{"compound": "CNb₂Zn", "space_group": "P6₃/mmc, no. 194", "system": "+2% equibiaxial strain in (10-10)", "method": "PBEsol", "calculated bandgap [eV]": 0.00}
{"compound": "BiC₂O₃", "space_group": "C2/m, no. 12", "system": "-1.6% equibiaxial strain in (100)", "method": "GW (G₀W₀@r2SCAN)", "calculated bandgap [eV]": 4.08}
{"compound": "BaCdOTe", "space_group": "P63mc", "method": "HSE06", "calculated bandgap [eV]": 2.50}
{"compound": "CdMgO₃Zn", "space_group": "P3m1, no. 156", "method": "B1WC", "calculated bandgap [eV]": 1.82}
{"compound": "AlN₂Sc", "space_group": "Pmn2₁, no. 31", "method": "PBEsol", "calculated bandgap [eV]": 2.57}
{"compound": "BaCdOS", "space_group": "P63mc", "method": "HSE06", "calculated bandgap [eV]": 3.05}
{"compound": "CsMgBr₃ (caesium magnesium bromide)", "space_group": "P6₃/mmc, no. 194", "method": "B3LYP", "calculated bandgap [eV]": 5.61}
{"compound": "HfPdGeSi", "space_group": "Pmn21", "method": "HSE06", "calculated bandgap [eV]": 0.00}